Simulation summary

Na2TeO4 in I4/mmm, no. 139 was studied in LMBJ, where its harmonic mean of the directional hole effective masses equals 2.977 mₑ.
Within DFT (PBEsol), LaZrNO2 in Pmma, no. 51 is found to have an effective mass of electrons of 0.49 mₑ.
Within DFT (r2SCAN), A15 V3Ge is found to have a lattice parameter along the a axis of 4.736 Å, a density ρ of 7.048 g/cc, an average nearest-neighbor distance of 2.438 Å, a minimum first-shell distance around Ge of 2.648 Å and a longest center-to-vertex distance in the Ge coordination polyhedron of 2.648 Å. Experiment gives V3Ge (Pm-3n) a = 4.769 Å (beta-W type (A15), X-ray diffraction).
Within r2SCAN+D3(BJ), Ca2TeCl2 in P-3m1 is found to have a compression modulus of 42 GPa.